DFT results

Formula	Symmetry	System	Theory	Remark	Result
monoclinic hafnium dioxide	-	N<sub>i</sub>-Nb<sub>Hf</sub> pair, charge -1, spin 1/2, about C1 symmetry, nucleus: Hf with 7 O at 2.03 to 2.86 Å and 1 N at 2.18 Å, 3.53 Å from the atom with the most spin	HSE06 hybrid DFT	hardly checked against measurements for such a metal; this charge is never the stable one; the isotropic part lacks core polarization	isotropic ¹⁷⁷Hf hyperfine coupling a 27.6 MHz; axial ¹⁷⁷Hf hyperfine coupling b (A∥ = a + 2b) 0.72 MHz
hydroxylated anatase TiO<sub>2</sub>(001) slab with 4.7 terminally bound OH per nm² of surface	-	Cl atom (bonded to Mo) of intact adsorbed MoO2Cl2, adsorbate coverage of 0.78 per nm²	r2SCAN ΔSCF on r2SCAN+rVV10 geometries	not checked against measurements; the real surface's full reconstruction is left out	core-level Cl 2p3/2 binding-energy shift (relative to Cl bonded to Mo in gaseous MoO2Cl2) -1.59 eV; initial-state part of the Cl 2p3/2 shift (relative to Cl bonded to Mo in gaseous MoO2Cl2) -0.20 eV; final-state (screening) part of the Cl 2p3/2 shift (relative to Cl bonded to Mo in gaseous MoO2Cl2) -1.39 eV
Si(CH<sub>3</sub>)<sub>4</sub> + HBr → SiBr(CH<sub>3</sub>)<sub>3</sub> + CH<sub>4</sub> (gas-phase protonolysis)	-	-	transition-state theory with Eckart tunneling on PW6B95-D3(BJ)//ωB97X-D3(BJ)	the same calculation in ωB97M-V missed its lab check on rates	log10 of the rate constant in cm³ molecule⁻¹ s⁻¹ (100 °C, high-pressure limit) -31.5; log10 of the rate constant in cm³ molecule⁻¹ s⁻¹ (200 °C, high-pressure limit) -27.5; log10 of the rate constant in cm³ molecule⁻¹ s⁻¹ (300 °C, high-pressure limit) -24.9; log10 of the rate constant in cm³ molecule⁻¹ s⁻¹ (400 °C, high-pressure limit) -23.1
Sr/Zr co-doped CaTiO<sub>3</sub> perovskite (6 Sr replacing Ca and 6 Zr replacing Ti per 8 f.u.)	-	single stress-free SQS cell, P1	DFT (PBEsol)	not checked against measurements	lowest zone-center optical phonon (40-atom cell, no LO-TO splitting) 52 cm-1; highest zone-center optical phonon (40-atom cell, no LO-TO splitting) 788 cm-1
single Sr atom on freestanding 1T-TiS<sub>2</sub> monolayer with one S vacancy in the top S layer	-	where the adatom comes to rest after approaching the upper face	r2SCAN+rVV10	the spin state depends on the k-mesh	Hirshfeld moment of Sr 0.04 μB; net spin moment 3.76 μB
CH<sub>3</sub>O adsorbed on the (0001) face of ruthenium after preadsorption of 1.9 C5H4CH3 groups per nm²	-	surface cell area 1.59 nm²	rev-vdW-DF2	this method missed its lab check on clean surfaces; the clean surface's cell may differ in width	change in adsorption energy from the clean surface (positive if weaker) 0.09 eV
F-covered AlN(0001) (3 F per 4 topmost Al)	-	surface Al atom (bonded to 3 N, and to C of the adsorbate; 1.7 Å below the adsorbate-free surface's top heavy atom) beside intact adsorbed AlMe2Cl, adsorbate coverage of 1.00 per nm²	PBEsol ΔSCF on r2SCAN+rVV10 geometries	its lab check passed, but had no case like this; the slab has an unscreened polarization field; the slab's own field lowers the top's lines by roughly 0.55 eV against the substrate's; at best metastable, as a reacted form is lower; a bond of the surface opens	core-level Al 2p3/2 binding-energy shift (relative to the substrate's own line) 0.02 eV
cubic boron nitride	F-43m, cubic	point defect Va<sub>B</sub>, M<sub>tot</sub> = 1 μ_B at q = -2, M<sub>tot</sub> = 0 μ_B at q = -3	DD-r2SCAN	-	transition level above valence band (-2/-3) 3.90 eV; transition level below conduction band (-2/-3) 2.77 eV